First-principles data

According to DFT-PBEsol, rhombohedral Zn7Se6Te (#160) has a volume of 23 Å³ per atom. According to hybrid DFT (HSE06), Cu2SnSiO6 (Pmm2) (+1.5% shear strain between [100] and [010]) (remark: not the ground state) has a computed band gap of 2.8 eV. According to DFT-PBEsol, NbVCu2Ge4 (P4mm) has a bulk modulus of 153 GPa. At the sX-LDA level, HfTe (I41md) shows a volume of 22 Å³ per atom.